AgCuHfSn₄Zr [Pmm2, #25], m/n superlattice, m = 1, n = 1 by r²SCAN → computed band gap 0.0 eV